Compound  Space group  Theory  Remark  Formation energy from the elements [eV per atom]
Ti2Ta2AgCu5  P4mm  r²SCAN+rVV10  doubtful: it includes the strain energy of another functional's geometry  0.05